Computed values

* Sr₃CaS₂O₂ (space group P4/mmm): DFT-PBEsol shear sound speed (polycrystalline) 3.382 km/s, Debye temperature from elastic constants 400.6 K
* Y₂GeSi₂ (space group Immm): vdW-DF3-opt1 density of states N(E) averaged over approximately EF ± 0.2 eV 0.301 states/eV per atom
* Ta₂CoRu₅ (space group I4/mmm): DFT-HSE06 bulk modulus B0 306 GPa
* Pb₃CdSnS₅ (space group R3m), uniaxial ε_[0001] = +1%, ε⊥ = 0: PET-OMat-S (machine-learned potential) frequency of the lowest Γ-point optical mode (negative values denote imaginary frequencies) 16.17 cm-1